- ordered Ge$_{0.0625}$Si$_{0.9375}$ (P1, no. 1): HSE06 magnetic moment 0.0 Bohr magnetons per atom